Calculated properties

[HLE16] C2H8ZnN2O4Te2 (P2_1/c, No. 14), external pressure of 8 GPa: electron effective mass = 1.29 mₑ
[rev-vdW-DF2] HfSe2 (P6_3/mmc, No. 194): K0 = 37 GPa
[r²SCAN] Ge2NZr6 (P-31m, No. 162), (11-20)-plane biaxial strain: +2%: perpendicular strain ε⊥ along the (11-20) normal = -1.878 %
[evGW0@r2SCAN] GeHg2S4 (I-42m, No. 121): calculated bandgap = 2.26 eV
[AM05] ScAgMo2O8 (P-3m1): calculated minimum vertical band gap = 3.149 eV
[MN12-SX] MoRh (P4/mmm, No. 123), (001)-plane biaxial strain: -0.8%: calculated bandgap = 0.00 eV [measured: unstrained MoRh (phase not stated): band gap 0 eV (a metal, no gap)]
[PBEsol] Heusler Co2GeMn, (001)-plane biaxial strain: +1.6% (remark: doubtful: two programs disagree under PBEsol): refractive index n (λ = 589 nm) = 4.502, k at 589 nm = 3.639
[rVV10] MoCo3 (P-6m2): net spin moment = 0.99 μB per atom
[r²SCAN] GeLaMn (P4/nmm, No. 129), under uniaxial strain of -2% in the [001] direction (remark: doubtful: it relaxed to a cell whose proportions differ from the given one's by over 8%): mean atomic volume = 22.9 Å³ per atom
[PBEsol] scheelite-type KTcO4 (I41/a), -1.6% biaxial strain in the (001) plane (remark: without LO-TO splitting): ω_max(Γ) = 924 cm⁻¹
[PET-OMAD-S (machine-learned potential)] Ag3Pt (P6_3/mmc, No. 194), relaxed from Cmcm: K0 = 126 GPa
[PET-OMat-S (machine-learned potential)] Cu5Pd (P4/mmm): G_VRH = 42.72 GPa, E_Hill = 116.8 GPa, single-crystal elastic constant C11 = 198.7 GPa, single-crystal elastic constant C12 = 104.4 GPa, single-crystal elastic constant C13 = 140.8 GPa, single-crystal elastic constant C33 = 154.0 GPa